Simulation summary

SevenNet-l3i5+D3(BJ) (machine-learned potential) predicts that Sc2Si4O11 (space group P-1, #2) has a mean atomic volume of 14.6 Å³ per atom.
WC predicts that Zr5Se8 (space group R-3m, #166) (keeping the Zr5S8 lattice) has a calculated bandgap energy of 0.00 eV.
PBEsol+DMFT predicts that TcPdO4 (space group P2_1/c, #14) (+1.5% (001) biaxial strain) has a largest long-lived d-shell local moment in the paramagnetic state of 0.577 Bohr magnetons, a max. d-shell μ_inst of 1.811 Bohr magnetons and a m*/m_band of 1.546.
DFT (PBEsol) gives In2Al3As3Bi2 (space group Imm2, #44) an enthalpy of formation of -0.12 eV per atom.
rigid-ion Morse (force field) gives SrZn2O3 (space group Immm) (remark: without LO-TO splitting) a maximum zone-center phonon frequency (no LO-TO splitting) of 644 cm-1.
HISS predicts that V2RhCo (space group P4/mmm, #123) has a calculated bandgap energy of 0.00 eV.
DFT (PBEsol) predicts that TaRu4Al3 (space group P4/mmm, #123) has a DOS near E_F (about ±0.2 eV) of 0.532 states/eV per atom, a G_VRH of 122.1 GPa, a VRH-averaged elastic modulus E of 312.8 GPa, an elastic constant C11 of 409.2 GPa, an elastic constant C12 of 145.1 GPa and an elastic constant C13 of 158.0 GPa.
DFT (PBEsol) predicts that CuZnInSe3 (space group Cm, #8) has an enthalpy of formation of -0.48 eV per atom.